formula  symmetry  system  theory  remark  result
Nb5Ag  Cmmm  under uniaxial strain of -1.5% in the [100] direction  MACE-MPA-0 (machine-learned potential)  -  strain energy per atom 1.251 meV/atom; uniaxial stress (+ tensile, − compressive) -1.462 GPa
Cd3Zn2S4Se  R3m  under uniaxial strain of -1.5% in the [11-20] direction  WC  -  calculated lowest direct bandgap 0.525 eV
H  Pa-3  under 1 GPa  PBEsol+D3  doubtful: the pseudopotential, basis or grid may have caused an error  average volume per atom 7.1 Å3/atom
Ti3Cu2  I4/mmm  on the lattice of Zr3Cu2  HSE12s+SOC  -  electronic density of states near the Fermi level (within about 0.2 eV) 0.958 states/eV per atom
CsNO2  C2  -  SevenNet-0+D3(BJ) (machine-learned potential)  -  polycrystalline shear modulus in the Voigt-Reuss-Hill approximation 4.80 GPa; VRH Young's modulus 13.18 GPa; Poisson's ratio (Voigt–Reuss–Hill average) 0.372; isotropic aggregate V_P 2.787 km/s; v_t (polycrystal) 1.257 km/s; θ_D from elastic constants 145.4 K
Ba2IrPdO6  Fm-3m  -  DFT (PBEsol)  not the ground state; doubtful  enthalpy of formation -1.56 eV per atom
Ta2Nb2Co4SiGe3  I-42m  -  hybrid DFT (HSE06)  -  highest zone-center phonon frequency of the computed cell 362.4 1/cm; excess enthalpy over a mechanical mixture of P-4m2 TaNbCo2Si2 and P-4m2 TaNbCo2Ge2 -1.226 meV/atom
ordered Hf0.5Zr0.5O2  Pc  -0.5% (001) biaxial strain  DSH+SOC  -  calculated lowest direct bandgap 6.932 eV